Computed values

| Compound | System | Functional | Remark | Result |
|---|---|---|---|---|
| the (-101) twin boundary in monoclinic ZrO2 | - | HSE06 | not checked against measurements | work of separation 2.10 J/m² |
| Σ41 (443)[1-10] symmetric tilt grain boundary in CsCl-type IrAl | - | RPBE | not checked against measurements; may depend on the cell's size | work of separation 3.06 J/m² |
| Mo-Mo contact between bcc (110) faces with interfacial Cl at 12.5 at/nm² | listed in order from bottom to top, close-packed rows aligned in plane | r2SCAN | this method missed its lab check; an idealized interface; a small or negative work is unsure | work of separation (at the weakest cut) 0.04 J/m² |
| Os2Al3-structured Ru2Al3(110) on both sides of 8 O atoms per square nanometre | listed in order from bottom to top, close-packed rows aligned in plane | r2SCAN | this method missed its lab check; an idealized interface; it has moments that may be an artifact; a lower structure may exist | work of separation (at the weakest cut) 2.60 J/m² |
| the (111)[1-10] symmetric tilt grain boundary in C11b WSi2 | - | r2SCAN | not checked against measurements; the cut leaves faces that lie above the crystal's plain ones | work of separation 3.34 J/m² |
| fluorite CoSi2(111)/CoSi2(111) interface (Si termination on both sides) with 3.3 × 10¹⁴ F atoms/cm² | aligned leads with parallel close-packed rows, layers given bottom to top | RPBE | the same calculation in r2SCAN missed its lab check; an idealized interface | work of separation (at the weakest cut) 1.45 J/m² |
| the Σ67 (337)[1-10] symmetric tilt grain boundary in fcc Au | - | PBEsol | not checked against measurements; a lower structure may exist; the work of separation may be too high; may not be converged; may depend on the cell's size | work of separation 1.99 J/m² |
| Σ37 (743)[-111] symmetric tilt grain boundary in diamond-cubic Si | - | HSE06 | not checked against measurements; may depend on the cell's size | work of separation 2.47 J/m² |
| (41-54) twin boundary of WC-structured MoP | - | r2SCAN | not checked against measurements | work of separation 2.64 J/m² |
| Σ11 (441)/(-2-25)[1-10] asymmetric tilt grain boundary in rock-salt TiN | - | r2SCAN | not checked against measurements | work of separation 3.25 J/m² |
| Σ17(410) symmetric tilt grain boundary with rotation axis [001] in bcc tantalum | - | RPBE | not checked against measurements | work of separation 3.47 J/m² |
| Σ = 9 (111)_1/(-1-15)_2 asymmetrical tilt boundary about [1-10] in f.c.c. iridium | - | PBEsol | not checked against measurements | work of separation 4.45 J/m² |
| Σ = 11 (332) symmetrical tilt boundary about [1-10] in f.c.c. copper | - | RPBE | not checked against measurements | work of separation 1.83 J/m² |
| CsCl-structured RuAl(110) on both sides of 3.2 O atoms per square nanometre | listed in order from bottom to top, close-packed rows aligned in plane | RPBE | the same calculation in r2SCAN missed its lab check; an idealized interface | work of separation (at the weakest cut) 2.95 J/m² |
| fcc rhodium (111) junction containing 7.1 fluorine atoms per square nanometre at the interface | aligned leads with parallel close-packed rows, layers given bottom to top | RPBE | the same calculation in r2SCAN missed its lab check; an idealized interface | work of separation (at the weakest cut) 1.40 J/m² |
| the Σ33 (118)[1-10] symmetric tilt grain boundary in bcc W | - | PBEsol | not checked against measurements | work of separation 6.02 J/m² |
| Σ11(995)/(-3 -3 13)[1-10] asymmetric tilt GB in fcc Al | - | RPBE | not checked against measurements; a lower structure may exist | work of separation 1.38 J/m² |
| Σ33 (441)[1-10] symmetric tilt grain boundary in CsCl-type RhAl | - | r2SCAN | not checked against measurements | work of separation 2.86 J/m² |
| hcp Ru(10-10)–O–Ru(10-10) junction with 15.6 O atoms per nm² | listed in order from bottom to top, close-packed rows aligned in plane | r2SCAN | this method missed its lab check; an idealized interface; it has moments that may be an artifact | work of separation (at the weakest cut) 1.81 J/m² |
| Al3Sc(111)/N/Al3Sc(111) contact (L1_2 leads, 3.5 N atoms/nm²) | stack order from bottom to top, close-packed directions parallel, twin-related electrodes | PBEsol | the same calculation in r2SCAN missed its lab check; an idealized interface | work of separation (at the weakest cut) 2.64 J/m² |
| the Σ3 (22-1)/(001)[1-10] asymmetric tilt grain boundary in bcc Nb | - | RPBE | not checked against measurements | work of separation 3.58 J/m² |
| (11-27) twin boundary of WC-structured TaN | - | r2SCAN | not checked against measurements | work of separation 4.18 J/m² |
| contact between two (001) faces of C54-phase TiSi2 with 11.9 interfacial chlorine atoms per square nanometer | stacking order from bottom to top, parallel close-packed directions, axes chosen so that a < b < c | RPBE | the same calculation in r2SCAN missed its lab check; an idealized interface; a small or negative work is unsure; a lower structure may exist | work of separation (at the weakest cut) 0.05 J/m² |